Within ωB97M-V/SMD//B3LYP-D4, the second transition state for Sn–O bond cleavage in Sn(OH)3-OSn(OH)3 (SnO2 cluster model) by NH3 in aqueous solution (3 further explicit waters, etchant at 1 mol/L, a path on which the metal first binds the new group; at this point: Sn-O breaks) is found to have a WBI of the Sn–O bond to the leaving group of 0.04, a partial charge on the central Sn from IAO population analysis of 1.96 e and a leaving-oxygen IAO charge of -0.91 e.

the first transition state in the aqueous cleavage of the Sn-O bond of Sn(OH)3-OSn(OH)2CH3 (a cluster model of a tin-oxo resist) by H3PO4 (3 further explicit waters, etchant at 1 mol/L, a path on which the metal first binds the new group; at this point: Sn-O forms) was studied in ωB97M-V/SMD//B3LYP-D4, where its WBI of the Sn–O bond to the leaving group equals 0.35, its partial charge on the central Sn from IAO population analysis equals 1.96 e, its leaving-oxygen IAO charge equals -0.85 e and its Wiberg index of the developing Sn···O bond equals 0.06.

the transition state in the aqueous cleavage of the Sn-O bond of Sn(OH)3-OSn(OH)3 (a cluster model of SnO2) by OH⁻ (2 further explicit waters, etchant at 1 mol/L, hydrolysis; at this point: Sn-O breaks) was studied in ωB97M-V/SMD//B3LYP-D4, where its WBI of the Sn–O bond to the leaving group equals 0.06, its partial charge on the central Sn from IAO population analysis equals 1.95 e and its leaving-oxygen IAO charge equals -0.90 e.

Within ωB97M-V/SMD//B3LYP-D4, the TS1 structure for attack of HF on Sn(OH)3-OSn(OH)3 (a molecular model of SnO2) leading to Sn–O cleavage in water (3 further explicit waters, etchant at 1 mol/L, a path on which the metal first binds the new group; at this point: Sn-F forms and 2 H transfers) is found to have a WBI of the Sn–O bond to the leaving group of 0.37, a partial charge on the central Sn from IAO population analysis of 1.97 e, a leaving-oxygen IAO charge of -0.85 e and a Wiberg index of the developing Sn···F bond of 0.05.

the Sn-O scission intermediate (SnO2 model cluster: Sn(OH)3-OSn(OH)3, etchant: HF, solvent: water) (3 further explicit waters, etchant at 1 mol/L, a path on which the metal first binds the new group; at this point: with the bond whole and a new group other than water on the metal) was studied in ωB97M-V/SMD//B3LYP-D4, where its WBI of the Sn–O bond to the leaving group equals 0.38, its partial charge on the central Sn from IAO population analysis equals 2.00 e, its leaving-oxygen IAO charge equals -0.86 e and its Wiberg index of the Sn–F bond just formed equals 0.46.

Within ωB97M-V/SMD//B3LYP-D4, the second intermediate in the aqueous cleavage of the Sn-O bond of Sn(OH)3-OZn(OH)(H2O)2 (a cluster model of an oxide of In, Ga, Zn or Sn, such as IGZO or ITO) by HF (3 further explicit waters, etchant at 1 mol/L, a path on which the metal first binds the new group; at this point: with the bond whole and a new group other than water on the metal) is found to have a WBI of the Sn–O bond to the leaving group of 0.22, a partial charge on the central Sn from IAO population analysis of 1.98 e, a leaving-oxygen IAO charge of -0.79 e and a Wiberg index of the Sn–F bond just formed of 0.46.

Within ωB97M-V/SMD//B3LYP-D4, the intermediate in the aqueous cleavage of the Sn-O bond of Sn(CH3)(OH)2-OSn(OH)2CH3 (a cluster model of a tin-oxo resist) by Cl⁻ (3 further explicit waters, etchant at 1 mol/L, a path on which the metal first binds the new group; at this point: with the bond whole and a new group other than water on the metal) is found to have a WBI of the Sn–O bond to the leaving group of 0.39, a partial charge on the central Sn from IAO population analysis of 1.73 e, a leaving-oxygen IAO charge of -0.89 e and a Wiberg index of the Sn–Cl bond just formed of 0.55.

the second transition state in the aqueous cleavage of the Sn-O bond of Sn(OH)3-OGa(OH)2(H2O) (a cluster model of an oxide of In, Ga, Zn or Sn, such as IGZO or ITO) by HF (3 further explicit waters, etchant at 1 mol/L, a path on which the metal first binds the new group; at this point: Sn-O breaks) was studied in ωB97M-V/SMD//B3LYP-D4, where its WBI of the Sn–O bond to the leaving group equals 0.06, its partial charge on the central Sn from IAO population analysis equals 2.01 e and its leaving-oxygen IAO charge equals -0.89 e.

the second transition state in the aqueous cleavage of the Sn-O bond of Sn(OH)3-OIn(OH)2(H2O) (a cluster model of an oxide of In, Ga, Zn or Sn, such as IGZO or ITO) by H3PO4 (3 further explicit waters, etchant at 1 mol/L, a path on which the metal first binds the new group; at this point: Sn-O forms) was studied in ωB97M-V/SMD//B3LYP-D4, where its WBI of the Sn–O bond to the leaving group equals 0.43, its partial charge on the central Sn from IAO population analysis equals 1.97 e, its leaving-oxygen IAO charge equals -0.87 e and its Wiberg index of the developing Sn···O bond equals 0.07.

the second intermediate in the aqueous cleavage of the Sn-O bond of Sn(OH)3-OIn(OH)2(H2O) (a cluster model of an oxide of In, Ga, Zn or Sn, such as IGZO or ITO) by H2O2 (keeping its O-O bond) (3 further explicit waters, etchant at 1 mol/L, a path on which the metal first binds the new group; at this point: with the bond whole and a new group other than water on the metal) was studied in ωB97M-V/SMD//B3LYP-D4, where its WBI of the Sn–O bond to the leaving group equals 0.37, its partial charge on the central Sn from IAO population analysis equals 1.93 e and its leaving-oxygen IAO charge equals -0.87 e.

the first intermediate in the aqueous cleavage of the Sn-O bond of Sn(OH)3-OIn(OH)2(H2O) (a cluster model of an oxide of In, Ga, Zn or Sn, such as IGZO or ITO) by H3PO4 (3 further explicit waters, etchant at 1 mol/L, a path on which the metal first binds the new group; at this point: with the bond whole and a new group other than water on the metal) was studied in ωB97M-V/SMD//B3LYP-D4, where its WBI of the Sn–O bond to the leaving group equals 0.43, its partial charge on the central Sn from IAO population analysis equals 1.96 e and its leaving-oxygen IAO charge equals -0.88 e.

Within ωB97M-V/SMD//B3LYP-D4, the TS1 structure for attack of NH3 on Sn(OH)3-OSn(OH)3 (a molecular model of SnO2) leading to Sn–O cleavage in water (3 further explicit waters, etchant at 1 mol/L, a path on which the metal first binds the new group; at this point: Sn-N forms) is found to have a WBI of the Sn–O bond to the leaving group of 0.41, a partial charge on the central Sn from IAO population analysis of 1.96 e, a leaving-oxygen IAO charge of -0.86 e and a Wiberg index of the developing Sn···N bond of 0.08.

the transition state in the aqueous cleavage of the Sn-O bond of Sn(OH)2F-OSn(OH)3 (a cluster model of SnO2) by OH⁻ (3 further explicit waters, etchant at 1 mol/L, hydrolysis; at this point: Sn-O breaks) was studied in ωB97M-V/SMD//B3LYP-D4, where its WBI of the Sn–O bond to the leaving group equals 0.07, its partial charge on the central Sn from IAO population analysis equals 2.00 e and its leaving-oxygen IAO charge equals -0.90 e.

Within ωB97M-V/SMD//B3LYP-D4, the second transition state in the aqueous cleavage of the Sn-O bond of Sn(OH)3-OIn(OH)2(H2O) (a cluster model of an oxide of In, Ga, Zn or Sn, such as IGZO or ITO) by HF2⁻ (3 further explicit waters, etchant at 1 mol/L, a path on which the metal first binds the new group; at this point: Sn-F forms) is found to have a WBI of the Sn–O bond to the leaving group of 0.41, a partial charge on the central Sn from IAO population analysis of 2.00 e, a leaving-oxygen IAO charge of -0.88 e and a Wiberg index of the developing Sn···F bond of 0.06.

the TS1 structure for attack of H2SO4 on Sn(OH)3-OSn(OH)3 (a molecular model of SnO2) leading to Sn–O cleavage in water (3 further explicit waters, etchant at 1 mol/L, its parts already together, a path on which the metal first binds the new group; at this point: Sn-O forms) was studied in ωB97M-V/SMD//B3LYP-D4, where its WBI of the Sn–O bond to the leaving group equals 0.43, its partial charge on the central Sn from IAO population analysis equals 2.00 e, its leaving-oxygen IAO charge equals -0.86 e and its Wiberg index of the developing Sn···O bond equals 0.05.